Within DFT-r2SCAN, CoAl (cobalt aluminide) [No. 221] (in compression along [111], other stresses relaxed) is found to have a (V − V_0)/V_0 at 0.8% strain in compression of -0.5 %, a (V − V_0)/V_0 at 2% strain in compression of -1.3 %, a (V − V_0)/V_0 at 4% strain in compression of -2.7 %, a (V − V_0)/V_0 at 6% strain in compression of -4.0 %, a (V − V_0)/V_0 at 8% strain in compression of -5.3 % and a (V − V_0)/V_0 at 10% strain in compression of -6.7 %.
Within DFT-HSE06, an O vacancy with added N near the interface of amorphous HfO2 on amorphous SiO2 (1.2 Å into the amorphous HfO2 from interface 1) (remark: one site in one model) is found to have a total spin moment in charge state +4 of 1 μB, a closest-neighbor bond length of the N atom, to O, charge state +4 of 1.282 Å, a Q(N) from IAO analysis, charge state +4 of 0.11 e and a largest Hirshfeld atomic magnetic moment, on N, in charge state +4 of 0.55 μB.
Within harmonic transition-state theory on r2SCAN+rVV10//rev-vdW-DF2, the reaction Mo(C6H6)2* + O* → Mo(cyclo[CCHCHCHCHCH])(C6H6)* + OH* on Mo(111) (remark: the same calculation in rev-vdW-DF2 missed its lab check on barriers) is found to have a log10 of the forward rate constant in s⁻¹ at 200 °C, per site at unit coverages of 4.7, a log10 of the forward rate constant in s⁻¹ at 300 °C, per site at unit coverages of 6.1 and a log10 of the forward rate constant in s⁻¹ at 400 °C, per site at unit coverages of 7.1.
Within LAK ΔSCF on r2SCAN geometries, an In atom (with a share of the trapped electrons; neighbours O at 2.16, 2.20 and 2.28 Å; nearest metal Ga at 2.83 Å; 2.54 Å from the defect) at interstitial H (charge -1; as a hydroxyl; nearest metals Ga at 2.4 Å, Ga at 2.5 Å, In at 2.5 Å, Ga at 3.3 Å and Ga at 3.5 Å) in amorphous multicomponent oxide with In, Ga and Zn cations in a mole ratio of 1:4:1 (remark: not checked against measurements; a learned potential made the glass; the structure isn't a minimum in HSE06; metals trap two of the electrons, and in HSE06 such forms are almost never as stable as charge +1; includes a lasting rearrangement of the glass; without the cell's charged background, about 0.2 eV higher per unit of positive charge) is found to have a ΔBE(In 3d) relative to the In mean in the defect-free film of -0.63 eV.